- [Ru(OH)₃(H₂O)₃] in aqueous solution, octahedral coordination, spin doublet: ωB97M-V/SMD//B3LYP-D4 with no outer waters lowest Ru–hydroxide bond order (Wiberg) 0.49, max Wiberg BO for Ru–hydroxo bonds 0.66, lowest Ru–OH2 Wiberg bond index 0.23, largest Ru–O(water) Wiberg bond index 0.24